Simulation summary

1. In4S4TeSe (Imm2): PBEsol formation enthalpy -0.48 eV per atom
2. tetragonal MgAg2SnTe4 (I-42m): TPSS (remark: doubtful: it includes the strain energy of another functional's geometry) formation enthalpy -0.28 eV per atom
3. tetragonal Ag2Pd3Zn (P4/mmm): MS-B86bl formation enthalpy -0.23 eV per atom
4. In2S3 (R-3m): TM (remark: doubtful: it includes the strain energy of another functional's geometry) formation enthalpy -0.66 eV per atom [lab value: In2S3 (I41/amd): formation enthalpy = -82.8 kcal/mol (Knudsen mass spectrometry)]
5. tetragonal LiAg3Sr4As4 (I-42m): LDA formation enthalpy -0.89 eV per atom
6. orthorhombic Ti2V2CN (Imm2): SG4 formation enthalpy -0.91 eV per atom
7. orthorhombic Nb2Al3 (Fdd2): PBEsol formation enthalpy -0.31 eV per atom
8. In2Al2P3As (R3m): PBEsol formation enthalpy -0.34 eV per atom
9. tetragonal Al6PAs3Sb2 (P-4m2): r2SCAN+D3(BJ) (remark: doubtful: it includes the strain energy of another functional's geometry) formation enthalpy -0.45 eV per atom
10. tetragonal NbIn2 (P4/mmm): r2SCAN+D3(BJ) formation enthalpy -0.10 eV per atom
11. tetragonal CaCo2SiSb (I4mm): BEEF-vdW formation enthalpy -0.42 eV per atom
12. Ir2CoNiCu2Al6 (I4mm): r2SCAN formation enthalpy -0.63 eV per atom
13. Hf2TaCN (R3m): optB86b-vdW (remark: doubtful: it includes the strain energy of another functional's geometry) formation enthalpy -1.14 eV per atom
14. rhombohedral Li4CaBi2 (R-3m): r2SCAN formation enthalpy -0.78 eV per atom
15. Rb2TeBr4I2 (C2/m): PET-OMAD-S+D3(BJ) (machine-learned potential) formation enthalpy -1.26 eV per atom
16. monoclinic InZnAs2 (P2/m): PET-OMat-S (machine-learned potential) formation enthalpy 0.05 eV per atom
17. tetragonal Li2ClBr (I-42d): SevenNet-l3i5 (machine-learned potential) formation enthalpy -1.74 eV per atom
18. tetragonal MgAg2SiS4 (I-42m): SCAN+rVV10 formation enthalpy -0.79 eV per atom
19. orthorhombic TaZrMo2P4 (Pmm2): PBEsol formation enthalpy -0.95 eV per atom
20. orthorhombic Cd3ZnSe2Te2 (Amm2): LDA (remark: doubtful: it includes the strain energy of another functional's geometry) formation enthalpy -0.42 eV per atom
21. TaNi2Al (Fm-3m): SCAN formation enthalpy -0.53 eV per atom
22. tetragonal MnCo5Ni2 (I4/mmm): HSE06 formation enthalpy -0.23 eV per atom
23. triclinic InFeBr6 (P-1): r2SCAN formation enthalpy -0.90 eV per atom
24. trigonal Ca2Ga2S5 (P-3m1): rVV10 formation enthalpy -1.44 eV per atom
25. Sc4Zr (I4/m): SevenNet-l3i5 (machine-learned potential) formation enthalpy 0.00 eV per atom
26. HgZn3SeTe3 (Pmm2): SevenNet-l3i5 (machine-learned potential) formation enthalpy -0.43 eV per atom
27. orthorhombic Li2PbSSe2 (Cmc21): HSE06 formation enthalpy -0.77 eV per atom
28. tetragonal HfZrSn (P4/nmm): AM05 (remark: doubtful: it includes the strain energy of another functional's geometry) formation enthalpy -0.43 eV per atom
29. cubic NiPd3Zn4As4 (P-43m): MACE-MPA-0 (machine-learned potential) formation enthalpy -0.28 eV per atom
30. rhombohedral Sn5Se4Te (R-3m): PBEsol formation enthalpy -0.41 eV per atom
31. NbWMo3 (Cmcm): r2SCAN+SOC (remark: doubtful: it includes the strain energy of another functional's geometry) formation enthalpy -0.08 eV per atom
32. tetragonal Zr4Ti3NbGe4 (I-42m): vdW-DF2 formation enthalpy -0.55 eV per atom